Simulation summary

According to r2SCAN, tetragonal MoCs2OBr5 (I4mm, #107) has a lowest zone-center optical phonon frequency (negative if imaginary) of 10.88 1/cm.